DFT results

orthorhombic Ca2Ge4Mg4Nd (No. 71), (121) surface; r2SCAN meta-GGA; surface energy γ: 0.7 J/m^2
tetragonal BeCaH4 (No. 88); HSE06 hybrid DFT; theoretical bandgap: 4.0 eV
tetragonal AlRe (No. 129); r2SCAN meta-GGA; volume per atom: 14 Å³/atom
monoclinic CuLiO2 (No. 12); r2SCAN meta-GGA; r2SCAN electronic dielectric constant: 6.63